First-principles data

Crystal & Symmetry & System & Method & Remark & Result & measured \\
\hline
rhombohedral Ag$_{2}$S$_{3}$ & #166 & - & rVV10 & - & density of states within about 0.2 eV of the Fermi level 0.539 states/eV per atom & - \\
trigonal TiMn$_{2}$S$_{6}$ & #164 & - & DFT-HSE06 & - & net magnetic moment 0.67 μB per atom & - \\
BeGa2Te4 & I-4 & +1% biaxial strain in the (001) plane & DFT-HSE06 & - & lattice constant a 5.898 Å; lattice constant c 11.68 Å; density 5.385 g/cm³; mean distance to the nearest neighbour 2.523 Å; shortest distance from Ga to its first shell of neighbours 2.636 Å; longest distance from Ga to its first shell of neighbours 2.652 Å & - \\
orthorhombic MnCoSb$_{3}$ & #65 & - & r²SCAN+rVV10 & - & net magnetic moment 0.80 μB per atom & - \\
carbon dioxide-III & - & - & HSE06+D3 & - & energy relative to the Pa-3 structure 6.98 meV/atom & - \\
tetragonal CrFe$_{2}$ZnN & #123 & - & GAM & - & density of states within about 0.2 eV of the Fermi level 0.925 states/eV per atom; spin polarisation near the Fermi level -18.67 %; largest spin moment on one atom 2.845 μB & - \\
tetragonal Ti$_{4}$Mn$_{3}$Rh & #123 & -3% [110] uniaxial strain & DFT-r2SCAN & - & mean transverse strain 1.084 % & - \\
cubic LiVPtZn & #216 & - & DFT (LDA) & - & volume 12.7 Å³ per atom & - \\
cubic YRhZn$_{4}$ & #216 & - & MACE-MPA-0 (machine-learned potential) & - & volume 15.5 Å³ per atom & - \\
Sc2MnGeO6 & R3 & - & DFT-r2SCAN & - & density 4.701 g/cm³; mean distance to the nearest neighbour 1.964 Å; lattice constant a 5.231 Å; lattice constant c 14.02 Å; mean distance from the Ge site to its 6 nearest neighbours 1.926 Å & - \\
orthorhombic RuCu$_{2}$ & #63 & - & DFT-r2SCAN & - & bulk modulus 196 GPa & - \\
tetragonal Co$_{4}$Pd$_{5}$In & #123 & - & DFT-r2SCAN & - & density of states within about 0.2 eV of the Fermi level 0.859 states/eV per atom; spin polarisation near the Fermi level -72.70 %; shear modulus (Hill average) 61.20 GPa; Young's modulus (Hill average) 163.5 GPa; elastic constant C11 241.1 GPa; elastic constant C12 105.3 GPa & - \\
Ca2MgAg4Al3 & P-4m2 & - & PET-MAD-S 1.6 (machine-learned potential) & - & bulk modulus 60 GPa & - \\
RbB3S5 & P1 & - & DFT-HSE06 & doubtful & hole mass (harmonic mean over directions) 3.068 m_e & - \\
S & P3221 & - & r²SCAN0 & - & theoretical smallest direct gap 4.372 eV & - \\
FeB-type manganese monoboride & #62 & +1.5% biaxial (010) strain at constant perpendicular cell length & SCAN & - & net magnetic moment 1.06 μB per atom & unstrained MnB (FeB type, Pnma): saturation moment per atom = 0.915 μB \\